Calculations on the etch step (*O)3Si(OCH3) + HF(g) + HF(g) → (*O)2SiF(OCH3) + *OH + HF(g) (HF breaking the Si-O back bond, with a second HF as the proton's relay) on α-cristobalite SiO2(101) surface with 4.9 OCH3 groups per nm² (1.63 nm² surface cell) with r²SCAN+rVV10 (remark: not checked against measurements; a better way to the gas may need less) yield a desorption energy of the gas-phase product of 0.43 eV.

With RPBE//r²SCAN+rVV10, we obtain for the etch step (*N)SiF3 + PF3(g) → *N(PF2) + SiF4(g) (PF3 breaking the last Si-N back bond; once the site has reacted with 2 HF) on NH2/NH-terminated β-Si3N4(0001) (6.0 NH2/nm², 6.0 NH/nm²) (1.50 nm² surface cell) (remark: not checked against measurements; a better way to the gas may need less) a desorption energy of the gas-phase product of -0.43 eV.

Calculations on the etch step *Al + *NH2 + HBr(g) → *Al-Br + NH3(g) (HBr turning NH2 into NH3; once the site has reacted with 1 HBr) on AlN(10-10) with each surface Al terminated by one F and each surface N by one H (0.93 nm² surface cell) with rev-vdW-DF2//r²SCAN+rVV10 (remark: not checked against measurements; includes a rearrangement after desorption; includes the relief of any strain from the step before; the reference surface relaxed to a lower form) yield a desorption energy of the gas-phase product of -1.93 eV.

With HSE06-D3(BJ)//r²SCAN+rVV10, we obtain for the etch step *OH + *OH → *O + H2O(g) (H2O forming from OH and a neighbouring OH; once the site has reacted with 2 HBr) on uncovered monoclinic ZrO2 (001) (1.07 nm² surface cell) (remark: not checked against measurements; the product is barely a minimum; the surface is metastable, as it has a lower form) a product desorption energy of 1.20 eV.

With r²SCAN+rVV10, we obtain for the etch step (*Si)SiF3 + Cl(g) → *Si• + SiClF3(g) (Cl• breaking the last Si-Si back bond; once the site has reacted with 2 F2) on (2×1)-reconstructed Si(100) carrying one F on every dimer atom (1.18 nm² surface cell) (remark: not checked against measurements; its electronic state is in doubt) a product desorption energy of 0.50 eV.